Calculated properties

Calculations on a sheet of O3Br with DFT (r2SCAN) yield an E_vac − E_VBM of 8.53 eV.

Calculations on a two-dimensional structure of aluminum chloride oxide (AlOCl) with PW91 yield an E_vac − E_VBM of 7.93 eV.

Calculations on a two-dimensional structure of GaTeCl with DFT (PBEsol) yield an E_vac − E_VBM of 6.53 eV.

With DFT (r2SCAN), we obtain for a two-dimensional structure of WSeTe (remark: doubtful) an E_vac − E_VBM of 4.71 eV.

With DFT (r2SCAN), we obtain for a two-dimensional structure of zinc(II) iodide (ZnI2) an E_vac − E_VBM of 6.35 eV.

With RPBE+D3, we obtain for a two-dimensional structure of Bi2Se2Te an E_vac − E_VBM of 5.88 eV.

With DFT (PBE), we obtain for a two-dimensional structure of indium(II) selenide (InSe) an E_vac − E_VBM of 5.44 eV.

Calculations on a two-dimensional structure of germanium(II) selenide (GeSe) (under an in-plane biaxial strain of -3%) with DFT (PBEsol) yield an E_vac − E_VBM of 3.85 eV.